Calculated properties

compound, symmetry, case, theory, result, measured
PtSeTe, P-3m1, "50% unlike-species pairs, P-3m1 ordering", r2SCAN+rVV10, density of states within about 0.4 eV of the Fermi level 0.333 states/eV per atom, -
Cs2AuMnCl6, P-3m1, pressurized to 6 GPa, PBEsol, density of states within about 0.2 eV of the Fermi level 0.356 states/eV per atom; spin polarisation near the Fermi level 66.36 %; largest spin moment on one atom 4.084 μB, -
RuNiAg2, P4/mmm, -, PBE, net moment 0.5 μB/atom, -
indium monosulfide, -, nanosheet, AM05, electron affinity 4.4 eV, -
CdZn4S5, I-4m2, +2% biaxial strain parallel to (110), PBE, volume 22 Å³/atom, -
tetragonal platinum monosulfide, -, "+1.8% shear, axes [110] and [001]", HSE06@PBE, calculated band gap 1.6 eV, unstrained PtS (P42/mmc): band gap 0.64 eV (thermal gap)
Zr2GeSiO8, I-4, +1% biaxial strain parallel to (100), HSE06@PBE, calculated smallest direct gap 6.158 eV, -
TiVS2Te2, P3m1, lattice fixed to that of MoVS2Te2, PBE+D3(BJ), mean distance to the nearest neighbour 2.476 Å; mean distance from the Ti site to its 6 nearest neighbours 2.580 Å, -